First-principles data

When cubic perovskite CsCdBr3 in Pm-3m is calculated with r2SCAN+rVV10, the magnetic moment per atom is 0.0 μB/atom.
When Sc4CuAl7 in R-3m is calculated with r2SCAN meta-GGA (remark: the magnetic order is undecided), the magnetic moment per atom is 0.1 μB/atom.
When Bi₃HfGe₅BO₁₈ in P1 is calculated with r2SCANh, the magnetic moment per atom is 0.0 μB/atom.
We ran r2SCAN+D4 on Bi4Nb3O12Cl3 in P1 and found that its magnetic moment per atom is 0.0 μB/atom.